compound; space group; theory; remark; lowest Γ-point phonon frequency excluding acoustic modes (imaginary reported as negative) [cm^-1]
Ni2PBr; R3m, rhombohedral; SevenNet-l3i5 (machine-learned potential); doubtful: it relaxed to a cell whose proportions differ from the given one's by over 8%; 22.99
WReO6; Pmma; MACE-MPA-0 (machine-learned potential); -; 30.52
Au2AgSn; P-6m2, hexagonal; PBEsol; -; 77.75
CoCu2; C2/m, monoclinic; MACE-MPA-0 (machine-learned potential); -; 128.8